Simulation summary

Q: What does LDA give for layered hexagonal (held flat) GaN with In on 41.7% of the cation sites (stress-free, one quasi-random Ga28In20N48 cell) (remark: not checked against measurements)?
A: The energy relative to the wurtzite phase is 402.4 meV per formula unit.

Task: estimate the r2SCAN result for zinc blende GaN co-doped with 8.33% Ca and 8.33% Ge on the cation sites (no applied stress, one SQS realization with cell contents Ga₄₀Ca₄Ge₄N₄₈) (remark: not checked against measurements).
Answer: energy relative to the wurtzite phase 4.6 meV per formula unit

Task: estimate the LDA result for In-substituted Al₀.₆₇Sc₀.₃₃N in the layered hexagonal phase, kept flat, with In at 2.08% cation-site occupancy (no applied stress, one SQS realization with cell contents Al₃₁Sc₁₆InN₄₈) (remark: not checked against measurements).
Answer: energy relative to the wurtzite phase 35.0 meV per formula unit

Q: What does LDA give for rock salt Al0.83Sc0.17N with Lu on 16.7% of the cation sites (stress-free, one quasi-random Al32Sc8Lu8N48 cell) (remark: the same calculation in r2SCAN+rVV10 missed its lab check)?
A: The energy relative to the wurtzite phase is 72.7 meV per formula unit.

Q: What does LDA give for NaCl-type AlN with 12.5% Ca and 12.5% Hf substitution on the cation sublattice (no applied stress, one SQS realization with cell contents Al₃₆Ca₆Hf₆N₄₈) (remark: the same calculation in r2SCAN+rVV10 missed its lab check)?
A: The energy relative to the wurtzite phase is 138.9 meV per formula unit.

Task: estimate the r2SCAN result for zinc blende GaN with Sc on 50% of the cation sites (stress-free, one quasi-random Ga24Sc24N48 cell) (remark: not checked against measurements).
Answer: energy relative to the wurtzite phase 96.1 meV per formula unit

Task: estimate the r2SCAN result for Cd-substituted ZnO in the rocksalt structure (Cd cation-site fraction 33.3%) (no applied stress, one SQS realization with cell contents Zn₃₂Cd₁₆O₄₈) (remark: the same calculation in r2SCAN+rVV10 missed its lab check).
Answer: energy relative to the wurtzite phase 141.7 meV per formula unit

Task: estimate the r2SCAN result for zinc blende GaN co-doped with 12.5% Zn and 12.5% Zr on the cation sites (no applied stress, one SQS realization with cell contents Ga₃₆Zn₆Zr₆N₄₈) (remark: not checked against measurements).
Answer: energy relative to the wurtzite phase 5.7 meV per formula unit

Task: estimate the PBEsol result for rock salt AlN with Si on 6.25% of the cation sites and compensating vacancies on 2.08% of the cation sites (stress-free, one quasi-random Al44Si3N48 cell) (remark: the same calculation in r2SCAN+rVV10 missed its lab check).
Answer: energy relative to the wurtzite phase 205.9 meV per formula unit

Task: estimate the HSE06 on r2SCAN+rVV10 geometries result for (Ca, Si) co-doped layered hexagonal GaN with 8.33% Ca and 8.33% Si on the cation sites, layers held flat (no applied stress, one SQS realization with cell contents Ga₄₀Ca₄Si₄N₄₈) (remark: not checked against measurements).
Answer: energy relative to the wurtzite phase 435.8 meV per formula unit

Q: What does LDA give for cubic rocksalt (B1) AlN doped with germanium on 12.5% of the cation sites, charge-balanced by vacancies on 4.17% of the cation sites (no applied stress, one SQS realization with cell contents Al₄₀Ge₆N₄₈) (remark: the same calculation in r2SCAN+rVV10 missed its lab check)?
A: The energy relative to the wurtzite phase is 233.6 meV per formula unit.

Task: estimate the r2SCAN result for (Li, Ga) co-doped layered hexagonal ZnO with 4.17% Li and 4.17% Ga on the cation sites, layers held flat (no applied stress, one SQS realization with cell contents Zn₄₄Li₂Ga₂O₄₈) (remark: not checked against measurements).
Answer: energy relative to the wurtzite phase 107.5 meV per formula unit

Task: estimate the r2SCAN+rVV10 result for rock salt ZnO with Li on 8.33% of the cation sites and In on 8.33% of the cation sites (stress-free, one quasi-random Zn40Li4In4O48 cell) (remark: this method missed its lab check).
Answer: energy relative to the wurtzite phase 62.8 meV per formula unit

Task: estimate the HSE06 on r2SCAN+rVV10 geometries result for NaCl-type GaN with 4.17% Zn and 2.08% Ta substitution on the cation sublattice (no applied stress, one SQS realization with cell contents Ga₄₅Zn₂TaN₄₈) (remark: the same calculation in r2SCAN+rVV10 missed its lab check).
Answer: energy relative to the wurtzite phase 891.9 meV per formula unit

Task: estimate the LDA result for rock salt Al0.67Sc0.33N with Ga on 33.3% of the cation sites (stress-free, one quasi-random Sc16Al16Ga16N48 cell) (remark: the same calculation in r2SCAN+rVV10 missed its lab check).
Answer: energy relative to the wurtzite phase 171.6 meV per formula unit

Task: estimate the LDA result for cubic zinc-blende AlN with 33.3% of the cations substituted by In (no applied stress, one SQS realization with cell contents Al₃₂In₁₆N₄₈) (remark: not checked against measurements).
Answer: energy relative to the wurtzite phase 14.4 meV per formula unit

Task: estimate the HSE06 on r2SCAN+rVV10 geometries result for zinc blende AlN with In on 41.7% of the cation sites (stress-free, one quasi-random Al28In20N48 cell) (remark: not checked against measurements).
Answer: energy relative to the wurtzite phase 12.0 meV per formula unit

Q: What does PBEsol give for (Mg, Ti) co-doped layered hexagonal GaN with 16.7% Mg and 16.7% Ti on the cation sites, layers held flat (no applied stress, one SQS realization with cell contents Ga₃₂Mg₈Ti₈N₄₈) (remark: not checked against measurements)?
A: The energy relative to the wurtzite phase is 231.6 meV per formula unit.